DFT results

compound & space group & functional & result \\
\hline
Sc3Ni & Pnma & r2SCAN meta-GGA & formation energy -0.3 eV/atom \\
ScY4Te5 & I4/mmm & r2SCAN+rVV10 & colour CIELAB (L*) 51; colour CIELAB (a*) 18; colour CIELAB (b*) -4; colour CIELAB (C*) 18 \\
NbZr2Mg & P4/mmm & r2SCAN meta-GGA & permittivity at 633 nm (ε1) 4.0; permittivity at 633 nm (ε2) 17 \\
NpCu2Na2S4 & C2/m & r2SCAN shifted to the HSE06 gap & refractive index at 589 nm (perpendicular to the ab plane) 2.55; refractive index at 589 nm (along b) 3.00; refractive index at 589 nm (along a) 3.46 \\
RhRu2ZrB & P4/mmm & r2SCAN meta-GGA & quadrupole coupling size (B) 0.125 MHz; highest NQR line (B) 0.062 MHz \\
TaAg2LaBa2O8 & P4/mmm & r2SCAN meta-GGA & bulk modulus 122 GPa \\
U2K3RbTe6 & C2/m & HSE06 hybrid DFT & computed band gap 1.9 eV \\
Cu2Pt2Ni3 & C2/m & r2SCAN meta-GGA & magnetic moment 0.4 μB/atom \\